{"formula": "CaCs₂ClI₃ (010) surface", "sg": "Immm", "case": "15.1 Å thick film", "xc": "r²SCAN", "electron affinity [eV]": 1.3}
{"formula": "PtPd₃La₄P₂As₂O₄", "sg": "Fmm2", "xc": "MACE-MPA-0 (machine-learned potential)", "bulk modulus [GPa]": 86}